DFT results

formula; space group; theory; result; measured
Ag₂BeSiSe₄; I-4; r2SCAN meta-GGA; "calculated density 5.29 g/cm^3; formation energy with respect to competing phases 17 meV/atom; cohesion energy 3.52 eV per atom"; -
SrRhSn₄; I4/mcm; r2SCAN+rVV10; "calculated density 7.00 g/cm^3; formation energy with respect to competing phases 71 meV/atom; cohesion energy 4.07 eV per atom; electronic density of states at the Fermi level N(EF) 0.44 per eV per atom"; -
NaInS2; Pna21; r2SCAN meta-GGA; "calculated density 3.12 g/cm^3; formation energy with respect to competing phases 38 meV/atom; cohesion energy 3.41 eV per atom"; -
BaAg₄Ga₂; Cmmm; r2SCAN meta-GGA; "calculated density 7.73 g/cm^3; formation energy with respect to competing phases 25 meV/atom; cohesion energy 2.97 eV per atom; electronic density of states at the Fermi level N(EF) 0.37 per eV per atom"; -
RbK₂TbV₂O₈; P-3m1; r2SCAN meta-GGA; "calculated density 3.91 g/cm^3; formation energy with respect to competing phases -3 meV/atom"; -
Ga₂SnTe; I-42d; r2SCAN meta-GGA; "calculated density 5.35 g/cm^3; formation energy with respect to competing phases 36 meV/atom; cohesion energy 2.99 eV per atom"; -
Ti₃Mo₃B₄; Amm2; r2SCAN meta-GGA; "calculated density 6.94 g/cm^3; formation energy with respect to competing phases 8 meV/atom; cohesion energy 6.27 eV per atom; electronic density of states at the Fermi level N(EF) 0.27 per eV per atom"; -
CaLaCrTiO₆; Pc; r2SCAN+U; "calculated density 5.40 g/cm^3; formation energy with respect to competing phases 2 meV/atom"; -
YRh₂; Fd-3m; r2SCAN meta-GGA; "calculated density 9.29 g/cm^3; formation energy with respect to competing phases -84 meV/atom; cohesion energy 5.77 eV per atom; electronic density of states at the Fermi level N(EF) 0.48 per eV per atom"; -
CrB-type MoB; -; r2SCAN meta-GGA; "calculated density 8.61 g/cm^3; formation energy with respect to competing phases 12 meV/atom; cohesion energy 6.42 eV per atom; electronic density of states at the Fermi level N(EF) 0.43 per eV per atom"; density 8.4 g/cm³ (β)
Fe₁₀Al₆B; P-31m; r2SCAN meta-GGA; "calculated density 5.85 g/cm^3; formation energy with respect to competing phases 120 meV/atom; cohesion energy 4.50 eV per atom; electronic density of states at the Fermi level N(EF) 0.54 per eV per atom"; -
TiTaMo; C2/m; r2SCAN+rVV10; "calculated density 10.85 g/cm^3; formation energy with respect to competing phases 10 meV/atom; cohesion energy 6.54 eV per atom; electronic density of states at the Fermi level N(EF) 0.90 per eV per atom"; -
Ag₃Sb; Pmmn; r2SCAN meta-GGA; "calculated density 9.48 g/cm^3; formation energy with respect to competing phases 46 meV/atom; cohesion energy 2.74 eV per atom; electronic density of states at the Fermi level N(EF) 0.20 per eV per atom"; Ag3Sb (dyscrasite): density 9.74 g/cm³ (given as specific gravity)
Rb₂Pt₂Ge; R-3m; r2SCAN+rVV10; "calculated density 5.89 g/cm^3; formation energy with respect to competing phases 66 meV/atom; cohesion energy 3.83 eV per atom; electronic density of states at the Fermi level N(EF) 0.48 per eV per atom"; -
AgZn₂InTe₄; I-4; r2SCAN+rVV10; "calculated density 5.86 g/cm^3; formation energy with respect to competing phases 7 meV/atom; cohesion energy 2.82 eV per atom"; -
Gd₃MgRu₂; P4/mmm; r2SCAN meta-GGA; "calculated density 8.38 g/cm^3; formation energy with respect to competing phases 6 meV/atom; cohesion energy 4.63 eV per atom; electronic density of states at the Fermi level N(EF) 0.53 per eV per atom"; -
CsSmCdTe₃; Cmcm; r2SCAN+rVV10; "calculated density 5.71 g/cm^3; formation energy with respect to competing phases -24 meV/atom"; density 5.689 g/cm³ (orthorhombic, calculated from X-ray cell)
NaBi₃O₄Br₂; Cmcm; r2SCAN meta-GGA; "calculated density 7.36 g/cm^3; formation energy with respect to competing phases -32 meV/atom; cohesion energy 3.61 eV per atom"; -
ScTe; P6₃/mmc; r2SCAN meta-GGA; "calculated density 5.64 g/cm^3; formation energy with respect to competing phases 19 meV/atom; cohesion energy 4.47 eV per atom; electronic density of states at the Fermi level N(EF) 0.59 per eV per atom"; ScTe (hexagonal, P63/mmc): density 5.65 g/cm³ (298 K)
Li3SrP2; C2/m; r2SCAN meta-GGA; "calculated density 2.58 g/cm^3; formation energy with respect to competing phases 11 meV/atom; cohesion energy 3.18 eV per atom"; -
CsPr₂Ag₃Te₅; Cmcm; r2SCAN+rVV10; "calculated density 6.45 g/cm^3; formation energy with respect to competing phases -12 meV/atom"; -
CdAl₂Se₄; Fd-3m; r2SCAN+rVV10; "calculated density 5.05 g/cm^3; formation energy with respect to competing phases 40 meV/atom; cohesion energy 3.72 eV per atom"; "density 5.13 g/cm³ (spinel, calculated from X-ray cell; phase made at 4.5 GPa and 400 C)"
La₁₈Mn₈SiSb₃₆; C2; r2SCAN meta-GGA; "calculated density 6.52 g/cm^3; formation energy with respect to competing phases 39 meV/atom; cohesion energy 3.97 eV per atom; electronic density of states at the Fermi level N(EF) 0.14 per eV per atom"; -
BaSrCaSeO₆; F-43m; r2SCAN meta-GGA; "calculated density 5.48 g/cm^3; formation energy with respect to competing phases 10 meV/atom; cohesion energy 4.91 eV per atom"; -
ZrSn₂S₄; Pbam; r2SCAN+rVV10; "calculated density 4.16 g/cm^3; cohesion energy 4.64 eV per atom"; -
Hf20Ag3ZnSn12; P-31m; r2SCAN meta-GGA; "calculated density 11.91 g/cm^3; formation energy with respect to competing phases 20 meV/atom; cohesion energy 5.31 eV per atom; electronic density of states at the Fermi level N(EF) 0.58 per eV per atom"; -
CsTl₃Bi₂; P6/mmm; r2SCAN+rVV10; "calculated density 8.88 g/cm^3; formation energy with respect to competing phases 183 meV/atom; cohesion energy 2.19 eV per atom; electronic density of states at the Fermi level N(EF) 0.51 per eV per atom"; -
KBS₂; R-3c; r2SCAN+rVV10; "calculated density 1.97 g/cm^3; formation energy with respect to competing phases -44 meV/atom; cohesion energy 4.36 eV per atom"; -
InAsTe₃; R3m; r2SCAN meta-GGA; "calculated density 6.14 g/cm^3; formation energy with respect to competing phases 58 meV/atom; cohesion energy 2.58 eV per atom"; -
La₂GaN₃; C2/c; r2SCAN+rVV10; "calculated density 6.99 g/cm^3; formation energy with respect to competing phases -33 meV/atom; cohesion energy 5.65 eV per atom"; La2GaN3 (phase not stated): density 6.97 g/cm³ (167 K, calculated from X-ray cell)
Mg₃MoO₆; R-3; r2SCAN+rVV10; "calculated density 4.10 g/cm^3; formation energy with respect to competing phases 63 meV/atom; cohesion energy 5.52 eV per atom"; -
Ba₂ScO₃F; Immm; r2SCAN meta-GGA; "calculated density 5.56 g/cm^3; formation energy with respect to competing phases 99 meV/atom; cohesion energy 5.94 eV per atom"; -